Task: estimate the PBEsol on HSE06 geometries result for a complex of a Ca-on-Al substitution and a Zr-on-Al substitution in 2H-aluminum nitride (charge -1, spin 1/2, about Cs symmetry, nucleus: N with 4 Al at 1.92 to 1.95 Å and 1 Zr at 2.73 Å, 2.73 Å from the atom with the most spin).
Answer: ¹⁴N nuclear quadrupole coupling constant 0.59 MHz and ∫(ρ↑ − ρ↓) dV over the atom's Voronoi cell 0.030 electrons